Calculated properties

crystal, symmetry, theory, remark, result
SrSn2Br5Cl, Cm, MS1, doubtful, directionally averaged hole effective mass (harmonic mean) 1.877 mₑ
AgAlSe2, P3m1, r2SCAN meta-GGA, without LO-TO splitting, maximum zone-center phonon frequency (no LO-TO splitting) 363 cm-1